Calculated properties

Crystal & Symmetry & Case & Theory & Remark & Adsorption energy per O atom (against ½ O2, negative if bound, without zero-point energy) [eV] \\
\hline
copper (Cu) & Fm-3m & unsupported (111) film with a thickness of 0.62 nm, made, 3 atomic planes, ordered array of 9 O adatoms per nm² on the upper surface & r²SCAN & not checked against measurements; magnetic here, unlike the bulk, perhaps spuriously & -1.12 \\
molybdenum disilicide (MoSi$_{2}$) & I4/mmm & unsupported (001) film with a thickness of 0.78 nm, made, 6-atomic-layer slab, Si-terminated on both sides, unrelaxed spacing of 1.29 Å to the subsurface Mo layer, ordered O adlayer of 9.7 atoms/nm² on the top surface & r²SCAN & not checked against measurements; partly reconstructed from the ideal cut & -3.10 \\
rhodium (Rh) & Fm-3m & unsupported (100) film with a thickness of 0.76 nm, made, 4 atomic planes, ordered array of 6.9 O adatoms per nm² on the upper surface & PBEsol on rescaled r2SCAN geometries & not checked against measurements & -2.20 \\
scandium trialuminide (Al$_{3}$Sc) & Pm-3m & unsupported (100) film with a thickness of 1.02 nm, made, 5 atomic layers thick, Al-terminated top and bottom, top side covered with 6 ordered O adatoms per nm² & r²SCAN & not checked against measurements & -4.01 \\
nickel monosilicide (NiSi) & Pnma & unsupported (010) film with a thickness of 1.84 nm, made, 11 atomic planes, ordered array of 3.5 O adatoms per nm² on the upper surface & PBEsol on rescaled r2SCAN geometries & not checked against measurements & -3.62 \\
ruthenium (Ru) & P6$_{3}$/mmc & unsupported (10-10) film with a thickness of 1.17 nm, made, 10 atomic planes, Ru termination top and bottom with bulk-truncated d$_{12}$ = 0.78 Å, ordered O adsorption on the top side, coverage 8.7 atoms/nm² & RPBE on rescaled r2SCAN geometries & not checked against measurements & -2.22 \\
ruthenium aluminide (RuAl) & Pm-3m & unsupported (111) film with a thickness of 0.78 nm, made, 9 atomic layers thick, Al-terminated top and bottom, top side covered with 6.5 ordered O adatoms per nm² & r²SCAN & not checked against measurements & -2.77 \\
iridium (Ir) & Fm-3m & unsupported (111) film with a thickness of 1.78 nm, made, 8 atomic planes, ordered array of 7.8 O adatoms per nm² on the upper surface & PBEsol on rescaled r2SCAN geometries & not checked against measurements & -1.79 \\